triclinic CsRbAs₂O₅ (space group P1, #1) | r2SCAN meta-GGA (remark: doubtful: it includes the strain energy of another functional's geometry) | ΔE_f -1.60 eV per atom